{"formula": "gas-phase dissociative electron attachment e⁻ + Mo(NtBu)2F2 → Mo(NtBu)F2⁻ + NtBu", "xc": "PBE0-D3(BJ)//ωB97X-D3(BJ)", "remark": "not checked against measurements", "thermodynamic threshold (T = 0 K) [eV]": 3.34}
{"formula": "Al_Hf in a stack of (010)-oriented m-HfO2 between (110)-oriented W electrodes", "case": "3.0 Å from the electrode's outer plane at interface 1, at a site bonded to 5 O, 9.4×10¹³ per cm²", "xc": "HSE06", "remark": "one site in one model; a hybrid's energy for a metal is a doubtful reference; not checked against measurements", "ΔH_f at the electrode Fermi level vs. fcc Al and hcp Hf [eV]": 0.69}
{"formula": "Ti(OiPr)4 adsorbed on bare β-Ga2O3(010)", "case": "molecular adsorption, coverage 0.49 nm⁻²", "xc": "r²SCAN+rVV10", "remark": "the surface is metastable, as it has a lower form", "q_ads (Bader, net) [e]": 0.06, "vacuum-level change caused by the adsorbate [eV]": -1.10}
{"formula": "intermediate that forms as the HF2⁻ ion splits the Ge–Si bond of an aqueous Ge(GeH3)2(OH)-SiH3 cluster used to model SiGe", "case": "3 further explicit waters, etchant at 1 mol/L, direct path with no adduct; at this point: with the bond broken and a new group on the center", "xc": "B3LYP-D4/C-PCM", "Ge–Si distance to the leaving group [Å]": 3.977, "new Ge–F bond length [Å]": 1.829, "entering group–reaction centre–leaving group bond angle [deg]": 171}
{"formula": "AlCl2F adsorbed on Al-terminated γ-TiAl(110)", "xc": "rev-vdW-DF2", "shortest Al–Ti bond length between adsorbate and surface [Å]": 2.70, "shortest Al_ads–Al_surf distance [Å]": 2.70, "shortest Cl–Al bond length between adsorbate and surface [Å]": 2.58, "shortest F–Al bond length between adsorbate and surface [Å]": 1.88, "d_Al–Cl of the adsorbed species [Å]": 2.25, "d_Al–F of the adsorbed species [Å]": 1.85}
{"formula": "180° domain wall of (010) orientation in ZrO2 in its polar orthorhombic Pca2_1 structure", "case": "with the tetragonal pattern reversed and the polar layers shifted by half a cell, at -3% biaxial strain across the polar axis", "xc": "r²SCAN+rVV10", "remark": "not checked against measurements", "calculated band gap (of a single domain, on the supercell's k-mesh) [eV]": 4.30, "calculated band gap (with the walls, on the supercell's k-mesh) [eV]": 3.84, "valence-band edge shift with respect to the single domain [eV]": 0.45, "ΔE_c relative to a single domain [eV]": -0.01}
{"formula": "isolated Ca⁰–Re⁰ atom pair", "case": "lowest-energy state found, separate α and β spatial orbitals", "xc": "scalar-relativistic Hartree-Fock", "remark": "unlike r2SCAN's", "2M_S at R = 1.5 Å": 3, "2M_S at R = 1.6 Å": 3, "2M_S at R = 2.2 Å": 5, "2M_S at R = 2.4 Å": 5}
{"formula": "OH* → H* + O* on Rh(211)", "xc": "harmonic transition-state theory on rev-vdW-DF2", "remark": "this method missed its lab check on barriers", "log10 k_f(200 °C) in s⁻¹": 5.0, "log10 k_f(300 °C) in s⁻¹": 6.4, "log10 k_f(400 °C) in s⁻¹": 7.4, "log10 k_b (s⁻¹ per site, unit coverages) at 300 °C": 6.4}